Calculated properties

1. RbTiNbO5 [Pnma]: r²SCAN valence-band separation E_v1 − E_v2 0.00 eV
2. KNa2MgH5 [Immm]: r²SCAN valence-band separation E_v1 − E_v2 0.77 eV
3. monoclinic C₈H₇NO₂ [#4]: r²SCAN+rVV10 valence-band separation E_v1 − E_v2 0.00 eV
4. orthorhombic SrZnOS [#61]: r²SCAN valence-band separation E_v1 − E_v2 0.01 eV
5. rhombohedral CsNa₂Cu₃P₂ [#166]: r²SCAN valence-band separation E_v1 − E_v2 0.00 eV
6. monoclinic C₁₂H₁₉NO₆ [#4]: r²SCAN+rVV10 valence-band separation E_v1 − E_v2 0.18 eV
7. tetragonal Ba₂Ca₂P₂Se [#139]: r²SCAN+rVV10 valence-band separation E_v1 − E_v2 0.19 eV
8. monoclinic CdTa(BF₄)F₆ [#14]: r²SCAN valence-band separation E_v1 − E_v2 0.00 eV
9. C17H14NOP [P-1]: r²SCAN+rVV10 valence-band separation E_v1 − E_v2 0.00 eV
10. CsRb2KSb2O5 [Cm]: r²SCAN valence-band separation E_v1 − E_v2 0.39 eV
11. tetragonal Hf₃Ni₄Sb₂As₂ [#121]: r²SCAN valence-band separation E_v1 − E_v2 0.00 eV
12. Ca2TiO4 [Fddd]: r²SCAN valence-band separation E_v1 − E_v2 0.00 eV
13. monoclinic C₂H₆Cl₄STe [#14]: r²SCAN+rVV10 valence-band separation E_v1 − E_v2 0.00 eV
14. MgZn2TeO6 [C2/c]: r²SCAN valence-band separation E_v1 − E_v2 0.00 eV
15. YNbO4 [P2/c]: r²SCAN valence-band separation E_v1 − E_v2 0.14 eV
16. Th(AsO4)Cl [C2/m]: r²SCAN valence-band separation E_v1 − E_v2 0.18 eV
17. tetragonal Cs₂HgI₂F₂ [#139]: r²SCAN+rVV10 valence-band separation E_v1 − E_v2 0.13 eV
18. rhombohedral NaSn₄(PO₄)₃ [#161]: r²SCAN valence-band separation E_v1 − E_v2 0.00 eV
19. monoclinic PdN₂F₂ [#12]: r²SCAN+rVV10 valence-band separation E_v1 − E_v2 0.34 eV
20. hexagonal KPbAs [#186]: r²SCAN+rVV10 valence-band separation E_v1 − E_v2 0.57 eV
21. corundum-type In₂S₃: r²SCAN valence-band separation E_v1 − E_v2 0.07 eV
22. Ag2HfTeO6 [Fm-3m]: r²SCAN valence-band separation E_v1 − E_v2 0.00 eV
23. monoclinic Na₂Al₂SnS₆ [#12]: r²SCAN valence-band separation E_v1 − E_v2 0.13 eV
24. rhombohedral K₆PdAs₂ [#166]: r²SCAN+rVV10 valence-band separation E_v1 − E_v2 0.00 eV
25. triclinic C₂₅H₃₄O₃ [#1]: r²SCAN+rVV10 valence-band separation E_v1 − E_v2 0.35 eV
26. Cs2NaBiBr6 [P21/c]: r²SCAN+rVV10 valence-band separation E_v1 − E_v2 0.00 eV
27. monoclinic KTlBeF₆ [#11]: r²SCAN valence-band separation E_v1 − E_v2 0.00 eV
28. Ba3SiI2 [Fddd]: r²SCAN+rVV10 valence-band separation E_v1 − E_v2 0.00 eV
29. C21H15F2NO [P21]: r²SCAN+rVV10 valence-band separation E_v1 − E_v2 0.00 eV
30. K3LiCr2O8 [P-3m1]: r²SCAN valence-band separation E_v1 − E_v2 0.00 eV
31. trigonal KCaErCl₆ [#163]: r²SCAN+rVV10 valence-band separation E_v1 − E_v2 0.00 eV
32. orthorhombic Sr₂TaN₃ [#36]: r²SCAN valence-band separation E_v1 − E_v2 0.01 eV